crystal & space group & theory & DOS within ~0.2 eV of E$_F$ [states/eV per atom] \\
\hline
trigonal Au$_2$Pt$_3$ & P$\bar{3}$m1 & HSE06 & 0.670 \\